Simulation summary

At the LAK on r2SCAN geometries level, a Zn atom (bonded to 4 O at 1.96 to 2.02 Å) in In-Ga-Zn oxide (amorphous, 1:3:6 metal atomic ratio) (sample 5, generated by quenching, no defect introduced) (remark: such values missed their lab check; a learned potential made the glass) shows a ⁶⁷Zn C_Q of 5.9 MHz.
According to DFT-HSE06, the Hf_Al–V_Al complex in theta-alumina (most stable geometry for each charge state) (remark: its two charges lie on unlike sites or axes; not checked against measurements) has a (2-/1-) CTL above the VBM of 2.02 eV, a shift per unit pressure of the (-1/-2) defect level measured from the valence band edge, ET − EV of -18 meV/GPa and a pressure coefficient of EC − ε(-1/-2) of 63 meV/GPa.